First-principles data

[PBEsol on HSE06 geometries] wurtzite AlN (space group P63mc), Se on N's site, charge 0, spin 1/2, about Cs symmetry, nucleus: Al with 4 N at 1.90 to 1.92 Å and 1 Al at 2.64 Å, 2.64 Å from the atom with the most spin, mean of 2 alike (remark: the isotropic part lacks core polarization): isotropic ²⁷Al HFCC = 19.4 MHz, axial part b of the aluminum-27 hyperfine interaction (A∥ = A_iso + 2b) = 7.38 MHz
[DD-PBE0 on HSE06 geometries] GaN, substitutional Al on the Ga site next to substitutional Ca on the Ga site, charge 0, spin 1/2, about C1 symmetry, nucleus: Al with 4 N at 1.84 to 1.91 Å, part of the defect, 5.34 Å from the atom with the most spin (remark: the isotropic part lacks core polarization): isotropic ²⁷Al HFCC = -0.47 MHz, axial part b of the aluminum-27 hyperfine interaction (A∥ = A_iso + 2b) = 0.14 MHz